{"compound": "amorphous LaAlO3 network", "system": "reaction Al-O + CH3OH → Al-OCH3 + H-O of one molecule with one Al-O bond, mean over 2 typical bonds", "method": "r2SCAN on r2SCAN+rVV10 geometries", "remark": "barely checked against measurements; a learned potential made the glass; probably about 0.2 eV too low, to judge by coupled cluster on molecules; the search is unsure in glasses with a metal; many such bonds gave no path; the molecule may have easier ways to react; at some sites the attacked bond doesn't fully break; at some sites a higher saddle may lie on the way", "energy of the activated complex relative to the free gas and the bare glass [eV]": 3.45}
{"compound": "sapphire (alumina)", "system": "complex of Zn on the Al site and an Al vacancy defect (Zn_Al–Vac_Al), in its lowest form at each charge", "method": "DD-r2SCAN", "remark": "the pair may not be bound; not checked against measurements", "relaxation volume for q = -3, E_F at the VBM [Å^3]": 11.9, "relaxation volume of the defect with charge -3, electron chemical potential at the CBM [Å^3]": -12.3}
{"compound": "Si0.5Ge0.5(100)(2×1) with one Cl per dimer atom", "system": "etch step (*Ge)SiCl3 + Cl(g) → *Ge• + SiCl4(g) (Cl• breaking the last Si-Ge back bond, from the Si side; once the site has reacted with 2 Cl2), at a site where one Si atom starts bonded to Cl at 2.07, Cl at 2.07, Cl at 2.09, Cl at 2.68, Ge at 2.55 Å, 1.22 nm² cell", "method": "transition-state theory on rev-vdW-DF2//r2SCAN+rVV10", "remark": "r2SCAN+rVV10 missed its lab check on barriers; includes the strain of a crowded layer; one random arrangement of the alloy; semilocal DFT tends to lower or remove radicals' barriers", "log10 of the rate coefficient in s⁻¹ for crossing the activation barrier from the adsorbed state, 25 °C": 6.8, "log10 of the rate coefficient in s⁻¹ for crossing the activation barrier from the adsorbed state, 250 °C": 9.2, "log10 of the rate coefficient in s⁻¹ for crossing the activation barrier from the adsorbed state, 600 °C": 10.5}
{"compound": "(0001) face of beta-Si3N4 carrying 6.0 NH2 sites and 6.0 NH sites per nm²", "system": "band of the N-H stretch of NH bonded to two Si (one mode per cell) at the reacting site after the step N-H* + HfI4 → N-HfI3* + HI, 1.5 nm² cell", "method": "DFT-PBEsol", "remark": "such values missed their lab check in r2SCAN+rVV10; the product may have lower forms", "harmonic frequency [cm⁻¹]": 3422}
{"compound": "Ni2Si(100) (δ phase, Ni termination) with Rh on one top-plane Ni site", "system": "axes b < a < c", "method": "BEEF-vdW on rescaled rev-vdW-DF2 geometries", "remark": "the same calculation in rev-vdW-DF2 missed its lab check on pure metals; run without spin, though it may be magnetic", "impurity segregation energy, E(this site) − E(same site type 4.4 Å deep) [eV]": 0.08}
{"compound": "zinc-blende ZnTe", "system": "complex of Cl on the Te site and a H interstitial defect (Cl_Te–H_i), in its lowest form at each charge", "method": "DFT-HSE06", "remark": "not checked against measurements", "relaxation volume in charge state 0 [Å^3]": -2.5, "biaxial strain coefficient of the defect formation energy ((001) plane, tensile positive), lowest value over all orientations, charge state 0 [meV/%]": -34, "max. slope of formation energy vs. (001) biaxial tensile strain across orientational variants of the defect, charge 0 [meV/%]": 89, "minimum ∂E_form/∂ε over orientations, uniaxial tension along [110] with lateral relaxation, charge state 0 [meV/%]": -17, "dE_f/dε for uniaxial stress ∥ [110] (ε > 0 in tension, q = 0, max. over orientations) [meV/%]": 68}
{"compound": "Si-Si scission by HF2⁻(aq) (Si model cluster: SiH(SiH3)2-SiH3)", "system": "1 further explicit water, etchant at 1 mol/L, associative path", "method": "r2SCAN-D4/SMD//B3LYP-D4", "remark": "this method missed its lab check; the change with temperature is unreliable; rough, as its top isn't a saddle; with so few waters the barrier may be far off", "decadic logarithm of the Eyring–Polanyi rate per bond in s⁻¹ at 80 °C with etchant at 1 mol dm⁻³": -6.4}
{"compound": "near-interface carbon interstitial in SiO2/4H-SiC(11-20)", "system": "0.7 Å into the amorphous SiO2 from interface 2, bonded to 1 C + 1 O at charge +2, bonded to 1 O + 2 Si at charge -2", "method": "DFT-HSE06", "remark": "one site in one model", "net spin magnetic moment in charge state +2 [μB]": 0.00, "shortest bond length of the C atom, to O, charge state +2 [Å]": 1.135, "Q(C) from IAO analysis, charge state +2 [e]": 0.55}
{"compound": "clean Ir(100) surface after uptake of 3.4 Br atoms/nm²", "system": "removal of one surface atom as IrBr3(g), 1.18 nm² cell", "method": "rev-vdW-DF2//r2SCAN+rVV10", "remark": "not checked against measurements; an upper bound", "lowest removal energy found among the sites, with any ligands supplied by the surface [eV]": 8.04}
{"compound": "initially bare Mo(100), then modified (added Cl: 1.3 per nm²)", "system": "recoil ejection of Cl from the surface, kick along the outward normal to the Cl atom, which has 2 Cl-Mo bonds to the surface and is outermost, 0.79 nm² cell at 0 K, one trajectory after a recoil of 4.892 eV", "method": "r2SCAN molecular dynamics", "remark": "the fragment may still share charge with the slab where its flight was stopped", "rise in potential energy 10.19 fs into the simulation [eV]": 0.69, "rise in potential energy 22.19 fs into the simulation [eV]": 1.77, "rise in potential energy 36.3 fs into the simulation [eV]": 2.66, "rise in potential energy 50.09 fs into the simulation [eV]": 3.21, "rise in potential energy 69.33 fs into the simulation [eV]": 3.63}
{"compound": "initially adsorbate-free 4H-SiC(11-20) bearing 7.5 adsorbed HF per nm²", "system": "1.07 nm² cell", "method": "r2SCAN+rVV10", "back-bond scission count per cell": 0}
{"compound": "wurtzite gallium nitride", "space_group": "P6_3mc", "system": "complex of Be on the Ga site and F on the N site (Be_Ga–F_N), in its lowest form at each charge", "method": "DFT-HSE06", "remark": "not checked against measurements", "min eig(P_ij), elastic dipole tensor, q = +1, E_F − E_VBM = 0 (positive for expansion) [eV]": -5.8, "elastic dipole tensor, middle principal component, q = +1, E_F at VBM, positive if the defect expands the lattice [eV]": -2.5, "maximum principal elastic dipole, charge +1, E_F − E_VBM = 0 (positive for expansion) [eV]": 3.7}